Calculations on monoclinic Tl$_2$PbHfSe$_4$ in C2/c with r²SCAN+rVV10 yield a density of 8.24 g/cm³, a signed distance to the hull of all other phases (positive above) of -11 meV atom⁻¹ and a cohesive energy of 4.11 eV per atom.
Calculations on orthorhombic CaYCrO$_4$ in Cmc2$_1$ with r²SCAN+U yield a max. atomic moment of 2.32 μ_B, a μ$_{0M}$ of 0.00 T and a magnetic energy difference ΔE = E$_{other}$ − E$_{FM}$ (lowest-energy other order) of -71 meV per magnetic atom.
Calculations on rhombohedral Hg$_2$MoSe$_2$ in R3m with HSE06 with spin-orbit coupling yield an E$_g$,dir − E$_g$ (HSE06+SOC) of 0.57 eV and a decrease in the HSE06 bandgap on including SOC of 0.15 eV.
Calculations on trigonal (SCl$_3$)(SO$_3$Cl) in P3 with r²SCAN+D4 yield a volume of 25.5 A^3/atom.
With G₀W₀@HSE06, we obtain for cubic Ru$_2$TaIn in Fm$\bar{3}$m (start: HSE06) a lowest direct HSE06+G0W0 bandgap of 0.31 eV and an excess of the smallest direct quasiparticle bandgap over the fundamental one in one-shot GW from HSE06 of 0.24 eV.
Calculations on LiMn2AsO6 in P1 with r²SCAN+U yield a magnetic moment per atom of 0.30 μB/atom.
Calculations on hexagonal LaRh$_3$Ga$_2$ in P6/mmm with DFT (r2SCAN) yield a volume of 17.5 A^3/atom.
With r²SCAN+U, we obtain for Co2Fe3AlO8 in R3m a formation energy of -1.85 eV per atom.